| crystal | method | remark | 0 K dissociation energy [eV] |
|---|---|---|---|
| gas-phase F-loss channel [PbF3]⁺ → [PbF2]⁺ + F | ωB97M-V//ωB97X-D3(BJ) | not checked against measurements | 1.99 |